Simulation summary

Compound; Case; Method; Remark; Result
amorphous gallium zinc oxide (5:1 Ga:Zn) with one O replaced by Cl; site-averaged value; r2SCAN; "a learned potential made the glass; not checked against measurements; a lower hop is often missed; one hop doesn't show how mobile it is"; minimum single-hop activation energy for Cl migration, q = +1 1.64 eV
substitutional fluorine impurity (F_O) in amorphous In-Ga-Zn-O of composition In:Ga:Zn = 2:3:1; site-averaged value; DD-PBE0; "a learned potential made the glass; not checked against measurements; a lower hop is often missed; one hop doesn't show how mobile it is"; minimum single-hop activation energy for F migration, q = +1 1.59 eV
interstitially incorporated O2 molecule in amorphous indium-gallium oxide (In:Ga molar ratio of 1:5); sites beside voids, averaged; HSE06 (relaxed in HSE06); "a learned potential made the glass; not checked against measurements; only 4 of 8 sites gave a value; it may sooner change its charge at most sites; a lower hop is often missed; one hop doesn't show how mobile it is; the sites that gave a value needn't be typical"; E_mig of the lowest-barrier single jump of O2 at q = 0 2.05 eV
amorphous indium zinc oxide (1:5 In:Zn) with one O replaced by Cl; site-averaged value; HISS; "a learned potential made the glass; not checked against measurements; a lower hop is often missed; one hop doesn't show how mobile it is; the sites that gave a value needn't be typical"; minimum single-hop activation energy for Cl migration, q = +1 1.33 eV
molecular N2 trapped interstitially in an amorphous In/Ga/Zn oxide, In:Ga:Zn = 1:3:2; sites beside voids, averaged; HISS; "a learned potential made the glass; not checked against measurements; a lower hop is often missed; one hop doesn't show how mobile it is"; E_mig of the lowest-barrier single jump of N2 at q = 0 1.82 eV
an O vacancy in amorphous In-Ga-Mg oxide (In:Ga:Mg = 1:1:1); mean over sites; HISS; "a learned potential made the glass; not checked against measurements"; minimum activation energy for a single vacancy jump, charge state +2 0.68 eV
V_O in a-In-Nb-O (In:Nb = 5:1); site-averaged value; HISS; "a learned potential made the glass; not checked against measurements"; minimum activation energy for a single vacancy jump, charge state +2 0.58 eV
interstitial chlorine in amorphous indium gallium zinc oxide (In:Ga:Zn = 1:2:1); site-averaged value; DD-PBE0; "a learned potential made the glass; not checked against measurements; a lower hop is often missed; one hop doesn't show how mobile it is"; minimum single-hop activation energy for Cl migration, q = -1 1.32 eV
a-Ga2O3:Cl_i; site-averaged value; HISS; "a learned potential made the glass; not checked against measurements; a lower hop is often missed; one hop doesn't show how mobile it is"; minimum single-hop activation energy for Cl migration, q = -1 1.96 eV
Cl at an interstitial site in amorphous In-Zn oxide (In:Zn = 1:2 at. ratio); site-averaged value; HSE06; "a learned potential made the glass; not checked against measurements; a lower hop is often missed; one hop doesn't show how mobile it is; the sites that gave a value needn't be typical"; minimum single-hop activation energy for Cl migration, q = -1 1.04 eV
O at an interstitial site in amorphous Ga-Zn oxide (Ga:Zn = 2:1 at. ratio); site-averaged value; DD-PBE0; "a learned potential made the glass; not checked against measurements; it may sooner change its charge at most sites; a lower hop is often missed"; lowest single-hop barrier (charge 0, the O-O bond passes to another pair of O) 1.51 eV
F on O's site in amorphous In-Ga-Zn oxide (In:Ga:Zn = 2:1:3); mean over sites; DD-PBE0; "a learned potential made the glass; not checked against measurements; a lower hop is often missed; one hop doesn't show how mobile it is"; minimum single-hop activation energy for F migration, q = +1 1.76 eV